{"formula": "a-InGaZnO4:H_i", "xc": "HISS", "remark": "a learned potential made the glass; not checked against measurements; only 19 of 64 sites gave a value; in r2SCAN it would probably ionise first at some sites; a larger cell would probably lower r2SCAN's barrier at most sites", "standard deviation over sites of the lowest single-hop barrier, charge -1, from H on metal to a hydroxyl [eV]": 0.47}